First-principles data

* interstitial B atom at the Σ5 (310)[001] symmetric tilt boundary of L1₂ Al₃Sc, one solute atom per 1.06 nm²: DFT (PBEsol) (remark: not checked against measurements) Rice-Wang ΔW_sep per solute, no solute migration to a better surface site after cleavage (< 0 embrittling) 0.43 eV